[r²SCAN] SrMgSn (space group Pnma): density = 4.31 g/cm³, energy above competing phases = -76 meV/atom, cohesive energy = 2.92 eV/atom, states at Fermi level = 0.02 per eV per atom
[r²SCAN] full-Heusler ScCo2Sn: density = 7.78 g/cm³, energy above competing phases = -16 meV/atom, cohesive energy = 4.55 eV/atom, states at Fermi level = 0.26 per eV per atom
[r²SCAN] B2 SmRh: density = 9.98 g/cm³, energy above competing phases = 11 meV/atom, states at Fermi level = 0.58 per eV per atom
[r²SCAN] V2SnC MAX phase: density = 7.12 g/cm³, energy above competing phases = 36 meV/atom, states at Fermi level = 0.63 per eV per atom
[r²SCAN] HoWC2 (space group Pnma): density = 12.06 g/cm³, energy above competing phases = -3 meV/atom, states at Fermi level = 0.28 per eV per atom
[r²SCAN] NaBiO3 (space group Pnma): density = 7.20 g/cm³, energy above competing phases = 33 meV/atom, cohesive energy = 3.62 eV/atom [expt.: NaBiO3 (R-3): density = 6.5 g/cm³ (given as relative density)]
[r²SCAN+U] Na5Cr3F14 (space group P21/c): density = 3.30 g/cm³, energy above competing phases = 6 meV/atom
[HSEsol] TlMn2S4 (space group P2/m): density = 4.64 g/cm³, energy above competing phases = 121 meV/atom